DFT results

oxidation reaction of GeH(OH)2-SiH3 (cluster representation of SiGe) at its Ge–Si bond with the aqueous H2O2/F⁻ system, 3 further explicit waters, etchant at 1 mol/L, its parts already together, multistep oxidation
functional: LC-ωPBE-D3(BJ)/SMD//B3LYP-D4
remark: this method missed its lab check; the change with temperature is unreliable; ωB97M-V's barriers for Ge and SiGe are far above those from measured etch rates
log10 of the Eyring rate per bond in s⁻¹ (80 °C, 1 mol/L of preassociated etchant): -3.0

Si2Cl6 decomposition (Si2Cl6* → 2 SiCl3*) on Si-terminated CoSi2(111) predosed with 5.4 CH2CHCH2 per nm², 1.12 nm² cell
functional: harmonic transition-state theory on optB88-vdW//rev-vdW-DF2
remark: the same calculation in rev-vdW-DF2 missed its lab check on clean surfaces' barriers; the surface itself rearranges; no saddle, and the path may rise further; may be too fast, as any rise to the separated fragments isn't counted
log10 of the forward rate constant in s⁻¹ (200 °C): -9.6
log10 of the forward rate constant in s⁻¹ (300 °C): -5.4
log10 of the forward rate constant in s⁻¹ (400 °C): -2.4
log10 of the reaction probability per collision from the gas (300 °C, if the layer doesn't block it): -15.4